[r²SCAN+rVV10] orthorhombic indium(II) chloride (InCl2) (Pnna, No. 52): mean atoms-in-molecules (AIM) basin volume for In = 23.2 Å³, mean atoms-in-molecules (AIM) basin volume for Cl = 33.3 Å³
[r2SCAN] tetragonal TiNb4Ir5 (P4/mmm, No. 123): unscreened plasma frequency = 6.28 eV, rms Fermi velocity ⟨v_F²⟩^(1/2) = 5.79 ×10⁵ m/s, resistivity–mean free path product (ρλ) = 7.87 ×10⁻¹⁶ Ω m², lowest free-carrier plasma energy = 5.26 eV, ωp,max = 6.73 eV, ρ × λ (best axis) = 6.86 ×10⁻¹⁶ Ω m²
[r²SCAN+rVV10] rhombohedral MoTeS (R3m, No. 160): occupation n_4d per Mo atom = 5.3, centre of gravity of the occupied Mo 4d states with respect to the top of the valence band = -3.14 eV, occupation n_5s per Te atom = 1.8, centre of gravity of the occupied Te 5s states with respect to the top of the valence band = -11.82 eV, occupation n_5p per Te atom = 4.0, centre of gravity of the occupied Te 5p states with respect to the top of the valence band = -3.74 eV
[HSE06] monoclinic K2HfCl8 (C2/m, No. 12): computed band-gap energy = 4.40 eV